First-principles data

| crystal | case | method | remark | nuclear quadrupole coupling constant C_Q of ⁷¹Ga [MHz] |
|---|---|---|---|---|
| amorphous InGaZnO4 (cooled at 3 K/ps) | Ga atom (bonded to 5 O; 2.41 Å from the defect) at interstitial H (charge +1; as a hydroxyl; nearest metals Zn at 2.3 Å, Ga at 2.4 Å, Zn at 2.4 Å, In at 2.6 Å and Zn at 2.7 Å) | HSE06 on r²SCAN geometries | such values missed their lab check; a learned potential made the glass | 12.3 |